Simulation summary

At the SevenNet-0 (machine-learned potential) level, rhombohedral Sc3InBN5 (space group R3m) shows a lowest zone-centre optic mode frequency (negative when imaginary) of -782.8 cm^-1.
At the PBE level, hexagonal HfC (space group P6_3mc) (-0.5% biaxial strain in the (0001) plane) shows a lowest zone-centre optic mode frequency (negative when imaginary) of 68.99 cm^-1.
At the PBE level, a free-standing 2D crystal of SnO (+4.8% uniaxial strain along a shortest lattice vector) shows a lowest zone-centre optic mode frequency (negative when imaginary) of 99.88 cm^-1.
At the PBEsol level, trigonal CuAlTe2 (space group P3m1) (+1% biaxial strain in the (0001) plane, other dimensions held) shows a lowest zone-centre optic mode frequency (negative when imaginary) of 34.39 cm^-1.
At the PET-OMat-S (machine-learned potential) level, PtRu3GeSi3 (space group Pm) shows a lowest zone-centre optic mode frequency (negative when imaginary) of 93.87 cm^-1.
According to PET-OMAD-S (machine-learned potential), trigonal InGaSb2 (space group P3m1) has a lowest zone-centre optic mode frequency (negative when imaginary) of 33.67 cm^-1.
At the PBE level, wurtzite InSb (space group P63mc) (-1% biaxial strain in the (10-10) plane) shows a lowest zone-centre optic mode frequency (negative when imaginary) of 25.23 cm^-1.
According to PBE+D3, ZnIn2S4 (space group I-4) has a lowest zone-centre optic mode frequency (negative when imaginary) of 83.67 cm^-1.